Computed values

Task: estimate the ωB97M-V/C-PCM//B3LYP-D4 result for the aqueous oxidation of the Si-H bond of SiH2(OH)-H by HO2⁻ (3 further explicit waters, etchant at 1 mol/L, multistep oxidation) (remark: this method missed its lab check; the change with temperature is unreliable).
Answer: log10(k_Eyring/s⁻¹) per bond at 80 °C with 1 mol/L etchant 3.6

Q: What does PBE0-D3(BJ)/SMD//B3LYP-D4 give for the aqueous cleavage of the Ge-N bond of GeF3-NHGe(OH)3 (a cluster model of the oxidised surface of a nitride of Ge) by acid hydrolysis with H3O⁺ (3 further explicit waters, etchant at 1 mol/L, associative path) (remark: this method missed its lab check; the change with temperature is unreliable; probably too high, as the hydronium must stay beside the bond)?
A: The log10(k_Eyring/s⁻¹) per bond at 80 °C with 1 mol/L etchant is 5.4 and the log10(k_Eyring/s⁻¹) per bond at 160 °C with 1 mol/L etchant is 6.2.

Q: What does r2SCAN-D4/SMD//B3LYP-D4 give for H₃PO₄-mediated hydrolytic cleavage of the Si–Si bond of the silicon model cluster SiH₂(OH)-SiH₃ in water (3 further explicit waters, etchant at 1 mol/L, direct path with no adduct) (remark: this method missed its lab check; the change with temperature is unreliable)?
A: The log10(k_Eyring/s⁻¹) per bond at 80 °C with 1 mol/L etchant is -5.1 and the log10(k_Eyring/s⁻¹) per bond at 160 °C with 1 mol/L etchant is -3.6.

Task: estimate the PBE0-D3(BJ)/SMD//B3LYP-D4 result for the aqueous cleavage of the Si-P bond of Si(OH)3-PH2 (a cluster model of phosphorus-doped silicon) by F⁻ (3 further explicit waters, etchant at 1 mol/L, associative path) (remark: this method missed its lab check; the change with temperature is unreliable).
Answer: log10(k_Eyring/s⁻¹) per bond at 80 °C with 1 mol/L etchant 5.2

Task: estimate the r2SCAN-D4/SMD//B3LYP-D4 result for the aqueous cleavage of the Ge-O bond of Ge(GeH3)(OH)2-OGeH3 (a cluster model of germanium's native oxide) by OH⁻ (3 further explicit waters, etchant at 1 mol/L, associative path) (remark: this method missed its lab check; the change with temperature is unreliable).
Answer: log10(k_Eyring/s⁻¹) per bond at 80 °C with 1 mol/L etchant 7.0

Q: What does PBE0-D3(BJ)/SMD//B3LYP-D4 give for the cleavage of the Si–Br bond in the Si(SiH₃)₃–Br cluster model of halogen-etched silicon by HF₂⁻ in aqueous solution (3 further explicit waters, etchant at 1 mol/L, associative path) (remark: this method missed its lab check; the change with temperature is unreliable; rough, as its top isn't a saddle)?
A: The log10(k_Eyring/s⁻¹) per bond at 80 °C with 1 mol/L etchant is 7.4.

Task: estimate the r2SCAN-D4/SMD//B3LYP-D4 result for aqueous-phase scission of the hafnium–oxygen bond in Hf(OH)₃-OHf(OH)₃ (a molecular model for HfO₂) by H₂O₂ (whose oxygen–oxygen bond stays intact) (3 further explicit waters, etchant at 1 mol/L, a path on which the metal first binds the new group) (remark: this method missed its lab check; the change with temperature is unreliable; the metal has fewer neighbors than in many solids, so may react far more easily than its film; the metal may hold too few waters; ωB97M-V's barriers on metals are below measured ones; forms with a further bridge, which can be much lower, were left out).
Answer: log10(k_Eyring/s⁻¹) per bond at 80 °C with 1 mol/L etchant 5.2

Q: What does PBE0-D3(BJ)/SMD//B3LYP-D4 give for the aqueous oxidation of the Si-C bond in SiF₃-CH₂SiH₃, a cluster model of SiC or SiCO, by peracetic acid (3 further explicit waters, etchant at 1 mol/L, multistep oxidation) (remark: this method missed its lab check; the change with temperature is unreliable)?
A: The log10(k_Eyring/s⁻¹) per bond at 80 °C with 1 mol/L etchant is -5.7.

Task: estimate the PBE0-D3(BJ)/SMD//B3LYP-D4 result for the aqueous cleavage of the Si-Ge bond of Si(GeH3)(OH)2-GeH3 (a cluster model of SiGe) by HF2⁻ (6 further explicit waters, etchant at 1 mol/L, associative path) (remark: this method missed its lab check; the change with temperature is unreliable; ωB97M-V's barriers for Ge and SiGe are far above those from measured etch rates).
Answer: log10(k_Eyring/s⁻¹) per bond at 80 °C with 1 mol/L etchant 3.9

Q: What does ωB97M-V/C-PCM//B3LYP-D4 give for the aqueous cleavage of the Si-O bond of Si(CH2Cl)(CH3)2-OSiH3 (a cluster model of a silylated oxide or low-k film) by acid hydrolysis with H3O⁺ (3 further explicit waters, etchant at 1 mol/L, direct path with no adduct) (remark: this method missed its lab check; the change with temperature is unreliable; probably too high, as the hydronium must stay beside the bond)?
A: The log10(k_Eyring/s⁻¹) per bond at 80 °C with 1 mol/L etchant is -3.6 and the log10(k_Eyring/s⁻¹) per bond at 160 °C with 1 mol/L etchant is -2.0.

Q: What does LC-ωPBE-D3(BJ)/SMD//B3LYP-D4 give for the Zr(OH)₃-OZr(OH)₃ + HF₂⁻ + NH₄⁺ reaction (aqueous, Zr-O cleavage, ZrO₂ cluster model) (3 further explicit waters, etchant at 1 mol/L, its parts already together, a path on which the metal first binds the new group) (remark: this method missed its lab check; the change with temperature is unreliable; the metal has fewer neighbors than in many solids, so may react far more easily than its film; the metal may hold too few waters; ωB97M-V's barriers on metals are below measured ones; forms with a further bridge, which can be much lower, were left out)?
A: The log10 of the reaction rate per bond in 1/s from the Eyring equation at 80 °C with the preassociated etchant complex at 1 M is 5.9.

Task: estimate the ωB97M-V/C-PCM//B3LYP-D4 result for HF-induced splitting of Hf(OH)₃-OHf(OH)₃ (HfO₂ model cluster) at its Hf–O bond under aqueous conditions (2 further explicit waters, etchant at 1 mol/L, a path on which the metal first binds the new group) (remark: this method missed its lab check; the change with temperature is unreliable; the metal has fewer neighbors than in many solids, so may react far more easily than its film; the metal may hold too few waters; ωB97M-V's barriers on metals are below measured ones; forms with a further bridge, which can be much lower, were left out).
Answer: log10(k_Eyring/s⁻¹) per bond at 80 °C with 1 mol/L etchant 1.1